Calculated properties

formula, space group, theory, calculated direct gap E_g^dir [eV]
potassium magnesium vanadate (KMgVO₄), "R3̄, No. 148", r²SCAN, 4.19